Computed values

PBEsol+DMFT run on PdO2F2 [P-1], at a pressure of 2 GPa finished: maximum dynamically screened moment of a d shell in the paramagnetic state = 0.030 μ_B, max. d-shell μ_inst = 1.144 μ_B
PBEsol+DMFT run on NbCd3 [Pm-3m] finished: maximum dynamically screened moment of a d shell in the paramagnetic state = 0.274 μ_B, max. d-shell μ_inst = 1.879 μ_B, quasiparticle mass enhancement factor m*/m_b = 1.216
PBEsol+DMFT run on VS2 [P-3m1] finished: maximum dynamically screened moment of a d shell in the paramagnetic state = 0.351 μ_B, max. d-shell μ_inst = 1.821 μ_B, quasiparticle mass enhancement factor m*/m_b = 1.356
PBEsol+DMFT run on D019 GaFe3 finished: maximum dynamically screened moment of a d shell in the paramagnetic state = 1.481 μ_B, max. d-shell μ_inst = 2.189 μ_B, quasiparticle mass enhancement factor m*/m_b = 3.796